First-principles data

Within LDA, HfTa2C3 (P-3m1, No. 164) is found to have a DOS near EF (about ±0.2 eV) of 0.274 states/eV per atom. A15 trivanadium silicide ((111) biaxial strain, ε∥ = +1%, ε⊥ = 0) was studied in LDA, where its DOS near EF (about ±0.2 eV) equals 1.569 states/eV per atom. TaNbO4 (Cmmm, No. 65) was studied in PBEsol, where its DOS near EF (about ±0.2 eV) equals 0.464 states/eV per atom. Within TPSS, Hf2VCN2 (P-3m1, No. 164) (remark: doubtful) is found to have a DOS near EF (about ±0.2 eV) of 0.442 states/eV per atom. Ni4GeSi3 (Pm) (+1.2% biaxial strain in the (001) plane) was studied in LDA, where its DOS near EF (about ±0.2 eV) equals 0.258 states/eV per atom, its strain-induced change in total energy equals 2.929 meV per atom and its direction-averaged in-plane stress σip (positive for tension) equals 3.498 GPa. L10 NiZn (P4/mmm, No. 123) was studied in PBE, where its DOS near EF (about ±0.2 eV) equals 0.312 states/eV per atom and its ⟨vF⟩ equals 7.254 10⁵ m/s. Within TPSS, Ru2PAs (Pmc21) (+6.75% shear strain between [010] and [001]) is found to have a DOS near EF (about ±0.2 eV) of 0.544 states/eV per atom. Within PBE, NbCo2Ga (P4/mmm, No. 123) is found to have a DOS near EF (about ±0.2 eV) of 0.737 states/eV per atom and a ⟨vF⟩ of 3.807 10⁵ m/s.